Calculated properties

When GeSiO4 in P21/c (+1% uniaxial strain along [010]) is calculated with RPBE, the calculated electronic band gap is 2.82 eV.
We ran rev-vdW-DF2 on trigonal TaSnPtS6 in P3m1, #156 (uniaxially strained by -3% along [1-100], zero transverse strain) and found that its density of electronic states g(E) within roughly 0.2 eV on either side of the Fermi level is 0.216 states/eV per atom, its strain energy per atom is 9.471 meV atom⁻¹ and its uniaxial stress σ (positive in tension) is -4.952 GPa.
When tetragonal Cu2CdTiS4 in I-42m, #121 is calculated with PET-MAD-S 1.6 (machine-learned potential), the volume is 20.0 Å^3/atom.
When orthorhombic Ta3Al5 in Pmmm, #47 is calculated with PBE, the longest Al bond length in the first coordination shell is 3.015 Å.
When cubic TiAs in Fm-3m, #225 (keeping the ZrAs lattice) is calculated with PET-MAD-S 1.6 (machine-learned potential) (remark: without LO-TO splitting), the highest optical phonon frequency at Γ is 188 cm-1.
When trigonal In3Al5N8 in P3m1, #156 is calculated with LDA (remark: doubtful: it includes the strain energy of another functional's geometry), the heat of formation is -1.23 eV per atom.
We ran LDA on hexagonal BN in P-6m2, #187 (uniaxially strained by +3% along [11-20], zero transverse strain) and found that its strain energy per atom is 21.07 meV atom⁻¹ and its uniaxial stress σ (positive in tension) is 25.16 GPa.
When tetragonal Mo2ZrSi2 in I4/mmm, #139 is calculated with PBEsol, the crystal density is 6.976 g/cc, the mean nearest-neighbor separation is 2.500 Å, the cell length a is 3.815 Å, the unit cell dimension c is 11.10 Å and the mean bond length between the Mo site and its 4 nearest neighbours is 2.514 Å.
When TaWSSe3 in P3m1 (+1.5% biaxial strain in the (0001) plane) is calculated with r2SCAN+rVV10, the density of electronic states g(E) within roughly 0.2 eV on either side of the Fermi level is 0.406 states/eV per atom, the strain energy per atom is 6.911 meV atom⁻¹ and the mean in-plane stress σ_∥ (positive = tensile) is 3.529 GPa.
When trigonal GaGe2SbTe5 in P3m1, #156 is calculated with LDA, the volume is 27.0 Å^3/atom.
When BaPbZr2O6 in Pmm2 (-3% biaxial strain in the (001) plane) is calculated with LDA, the strain energy per atom is 22.60 meV atom⁻¹ and the mean in-plane stress σ_∥ (positive = tensile) is -7.987 GPa.
We ran SCAN on rhombohedral AlCu in R-3m, #166 (keeping the PtCu lattice) and found that its density of electronic states g(E) within roughly 0.2 eV on either side of the Fermi level is 0.329 states/eV per atom and its mean magnitude of the group velocity on the Fermi surface is 8.266 10⁵ m/s.
When Mo2SeTe3 in P3m1 (+0.75% biaxial strain in the (0001) plane) is calculated with PBE+D3(BJ), the volume is 23.2 Å^3/atom.
When Al4P3As in Cm (on the lattice of Ga4P3As) is calculated with HSE06, the calculated minimum direct band gap is 2.462 eV.
When orthorhombic TaNbO5 in Pmmm, #47 is calculated with HSE06 (remark: doubtful: it includes the strain energy of another functional's geometry), the total-energy difference E − E(ordered P2/m) is 0.531 meV atom⁻¹.
We ran PBE on monoclinic In3Li5O4 in Pm, #6 (remark: doubtful) and found that its CBM effective mass is 0.61 m0.